Compound; Space group; Functional; Result
TiPtZnAl; F-43m, no. 216; DFT (r2SCAN); "electrons per atom (filled shells, Al 3p) 2.9; band centre from the Fermi level (filled shells, Al 3p) -4.37 eV"
Ca3Ti2O7; Cmc21, no. 36; DFT (r2SCAN); "electrons per atom (filled shells, Ti 3d) 2.0; band centre from the valence band top (filled shells, Ti 3d) -2.95 eV; electrons per atom (filled shells, O 2p) 5.1; band centre from the valence band top (filled shells, O 2p) -1.82 eV"